{"formula": "uncovered (111) face of copper", "case": "surface Cu atom (bonded to 9 Cu, and to Ru of the adsorbate; 0.2 Å below the adsorbate-free surface's top heavy atom) beside the adsorbed product of the step RuCp2 → Ru(C5H5)* + C5H5*, coverage 1.14 per nm²", "xc": "r²SCAN ΔSCF on r²SCAN+rVV10 geometries", "remark": "its lab check passed, but had no case like this; the product may have lower forms", "copper 2p3/2 electron binding energy below the Fermi level after calibration against a single experimental peak [eV]": 932.87, "ΔBE(Cu 2p3/2) vs. the substrate peak [eV]": 0.06, "initial-state component of the Cu 2p3/2 binding energy shift with respect to the substrate line [eV]": 0.35, "core-hole screening contribution to the Cu 2p3/2 BE shift relative to the substrate signal [eV]": -0.29}